Co4InSe8 (F-43m) by PBEsol+DMFT → largest lasting moment of a d shell in the paramagnet 0.123 μB, largest instantaneous moment of a d shell 1.338 μB
Y2MnIr4Si3 (P-4m2) by PBEsol+DMFT (remark: not the ground state) → largest lasting moment of a d shell in the paramagnet 3.161 μB, largest instantaneous moment of a d shell 3.413 μB
PbPdF4 (I4/mcm) by PBEsol+DMFT (remark: doubtful: the run may have ended in a false, metastable or unconverged electronic or spin state) → largest lasting moment of a d shell in the paramagnet 1.835 μB, largest instantaneous moment of a d shell 1.877 μB
MoInO4 (I41md) by PBEsol+DMFT → largest lasting moment of a d shell in the paramagnet 0.533 μB, largest instantaneous moment of a d shell 1.651 μB, mass enhancement of the quasiparticles 1.505
Mn2Ni3Cu (P4/mmm) by PBEsol+DMFT → largest lasting moment of a d shell in the paramagnet 3.603 μB, largest instantaneous moment of a d shell 3.746 μB
CoNi2Sn4 (R-3m), Zn substituting for Ni, 1 in 8 by PBEsol+DMFT → largest lasting moment of a d shell in the paramagnet 0.213 μB, largest instantaneous moment of a d shell 1.382 μB
LaRuFeSi2 (I-4m2) by PBEsol+DMFT → largest lasting moment of a d shell in the paramagnet 0.388 μB, largest instantaneous moment of a d shell 1.761 μB, mass enhancement of the quasiparticles 1.301
TiRhCoIn (I-4m2), Ni-for-Co substitution, 1 in 8 by PBEsol+DMFT → largest lasting moment of a d shell in the paramagnet 0.674 μB, largest instantaneous moment of a d shell 1.565 μB
TiCu2Al (Fm-3m) by PBEsol+DMFT → largest lasting moment of a d shell in the paramagnet 0.144 μB, largest instantaneous moment of a d shell 1.661 μB
WCrFeAl (F-43m), neutral Al-on-W antisite, 32-atom cell by PBEsol+DMFT → largest lasting moment of a d shell in the paramagnet 1.424 μB, largest instantaneous moment of a d shell 2.294 μB
Sc2Ni3Ge (P63/mmc) by PBEsol+DMFT → largest lasting moment of a d shell in the paramagnet 0.060 μB, largest instantaneous moment of a d shell 1.018 μB, mass enhancement of the quasiparticles 1.200
CoNi (P-6m2) by PBEsol+DMFT → largest lasting moment of a d shell in the paramagnet 0.917 μB, largest instantaneous moment of a d shell 1.647 μB, mass enhancement of the quasiparticles 2.314
pyrite-type palladium pernitride by PBEsol+DMFT → largest lasting moment of a d shell in the paramagnet 0.031 μB, largest instantaneous moment of a d shell 0.926 μB
Mg2CrMn3S8 (R-3m), P-for-S substitution (next to 1 Mg and 3 Mn), 1 in 16 by PBEsol+DMFT → largest lasting moment of a d shell in the paramagnet 4.001 μB, largest instantaneous moment of a d shell 4.117 μB
hexagonal perovskite cesium vanadium trichloride(10-10) surface, 12.4 Å film by PBEsol+DMFT (remark: not the ground state) → largest lasting moment of a d shell in the paramagnet 2.951 μB, largest instantaneous moment of a d shell 3.026 μB
Pd5AgP (P4/mmm), Cd-for-Ag substitution, 1 in 4 by PBEsol+DMFT → largest lasting moment of a d shell in the paramagnet 0.014 μB, largest instantaneous moment of a d shell 0.706 μB